Computed values

1. initially bare TiN(100), then modified (added F: 5.6 per nm²), recoil ejection of TiF from the surface, kick along the outward normal to the group TiF as a whole, which has 5 Ti-N bonds to the surface and whose Ti lies 1.79 Å below the highest atom, 0.71 nm² cell at 0 K, one trajectory after a recoil of 8.993 eV: r2SCAN molecular dynamics magnetic moment within the TiF's atomic spheres (at 120.88 fs) 1.85 μB